First-principles data

According to r²SCAN, a Ga atom (bonded to 5 O; to 4 O without the defect; 2.87 Å from the defect) at interstitial H (charge -1; as H on metal; nearest metals Zn at 1.6 Å, Ga at 1.9 Å, Ga at 2.9 Å, Ga at 2.9 Å and Ga at 3.0 Å) in amorphous Ga-Zn oxide (Ga:Zn = 2:1) (remark: such values missed their lab check; a learned potential made the glass; usually not the lowest form at this charge) has a ⁷¹Ga NMR quadrupolar coupling parameter C_Q of 11.5 MHz and an EFG asymmetry parameter η of 0.81.
At the r²SCAN level, a Ga atom (bonded to 5 O; 3.97 Å from the defect) at an O vacancy (charge +2; the missing O was bonded to 3 Ga; nearest metals Ga at 1.9 Å, Ga at 2.6 Å, Ga at 2.8 Å, Ga at 3.0 Å and Ga at 3.0 Å) in a-Ga-Zn-O (cation ratio Ga:Zn = 5:1) (remark: such values missed their lab check; a learned potential made the glass; includes a lasting rearrangement of the glass) shows a ⁷¹Ga NMR quadrupolar coupling parameter C_Q of -15.7 MHz and an EFG asymmetry parameter η of 0.35.
According to HSE06 on r2SCAN geometries, a Ga atom (bonded to 4 O; 3.37 Å from the defect) at interstitial H (charge +1; as a hydroxyl; nearest metals Ga at 2.4 Å, Ga at 2.5 Å, Ga at 2.6 Å, Ga at 3.0 Å and Ga at 3.4 Å) in a-In-Ga-O (cation ratio In:Ga = 1:5) (remark: such values missed their lab check; a learned potential made the glass) has a ⁷¹Ga NMR quadrupolar coupling parameter C_Q of 21.9 MHz.
At the r²SCAN level, a Ga atom (bonded to 4 O; to 5 O without the defect; 2.84 Å from the defect) at interstitial H (charge -1; as a hydroxyl; nearest metals Ga at 2.4 Å, In at 2.6 Å, Ga at 2.7 Å, Ga at 2.8 Å and Ga at 3.1 Å) in amorphous In-Ga oxide (In:Ga = 1:2) (remark: such values missed their lab check; a learned potential made the glass; metals trap two of the electrons, and in HSE06 such forms are almost never as stable as charge +1; includes a lasting rearrangement of the glass) shows a ⁷¹Ga NMR quadrupolar coupling parameter C_Q of 22.8 MHz and an EFG asymmetry parameter η of 0.21.
According to HSE06 on r2SCAN geometries, a Ga atom (bonded to 5 O at 1.87 to 1.99 Å) in a-In–Ga–Zn–O with cation ratio In:Ga:Zn = 1:4:1 (defect-free, melt-quenched sample 6) (remark: such values missed their lab check; a learned potential made the glass) has a ⁷¹Ga NMR quadrupolar coupling parameter C_Q of -7.9 MHz.
According to HSE06 on r2SCAN geometries, a Ga atom (bonded to 4 O; 2.76 Å from the defect) at an O vacancy with one H 2.1 Å away (charge -1; as H on metal; the missing O was bonded to 3 Ga; the metals nearest to the vacant site are Ga at 1.4 Å, Ga at 1.6 Å, Ga at 2.2 Å, Ga at 3.2 Å and Ga at 3.6 Å) in amorphous Ga2O3 (remark: such values missed their lab check; a learned potential made the glass; metals trap two of the electrons; the sign means little, as η is near 1) has a ⁷¹Ga NMR quadrupolar coupling parameter C_Q of 19.6 MHz.
According to HSE06 on r2SCAN geometries, a Ga atom (bonded to 4 O; to 5 O without the defect; 3.90 Å from the defect) at an O vacancy (charge 0; the missing O was bonded to 2 Ga and 1 Zn; nearest metals Ga at 1.5 Å, Ga at 1.7 Å, Ga at 3.5 Å, Ga at 3.6 Å and Zn at 3.6 Å) in a-Ga-Zn-O (cation ratio Ga:Zn = 1:1) (remark: such values missed their lab check; a learned potential made the glass; includes a lasting rearrangement of the glass) has a ⁷¹Ga NMR quadrupolar coupling parameter C_Q of -20.8 MHz.
According to r²SCAN, a Ga atom (with a share of the trapped electrons; neighbours O at 1.88, 1.89 and 1.98 Å; nearest metal Ga at 2.54 Å; 4.27 Å from the defect) at an O vacancy holding one H (charge -1; as H on metal; the missing O was bonded to 2 In and 2 Ga; nearest metals Ga at 1.7 Å, Ga at 1.9 Å, In at 2.9 Å, In at 3.4 Å and In at 3.4 Å) in a-In–Ga–Zn–O with cation ratio In:Ga:Zn = 3:2:1 (remark: such values missed their lab check; a learned potential made the glass; it may ionize in a larger cell; metals trap two of the electrons, and in HSE06 such forms are almost never as stable as charge +1; includes a lasting rearrangement of the glass; the sign means little, as η is near 1) has a ⁷¹Ga NMR quadrupolar coupling parameter C_Q of 23.0 MHz and an EFG asymmetry parameter η of 0.98.
At the r²SCAN level, a Ga atom (bonded to 4 O; to 5 O without the defect; 3.99 Å from the defect) at an O vacancy (charge +2; the missing O was bonded to 1 In and 2 Ga; nearest metals Ga at 1.9 Å, Ga at 2.3 Å, In at 2.5 Å, In at 3.0 Å and Ga at 3.2 Å) in a-In–Ga–Zn–O with cation ratio In:Ga:Zn = 2:3:1 (remark: such values missed their lab check; a learned potential made the glass) shows a ⁷¹Ga NMR quadrupolar coupling parameter C_Q of -21.3 MHz and an EFG asymmetry parameter η of 0.74.